First-principles data

Q: What does PBEsol give for Ge1 Pb2 Si1 (space group P$\bar{4}$m2, No. 115)?
A: The ΔE$_{f}$ is 0.3 eV/atom.